Computed values

DFT-PBEsol run on GaAl4As5 (Imm2), (100) face, 8.0 Å film finished: E_vac − E_VBM = 5.32 eV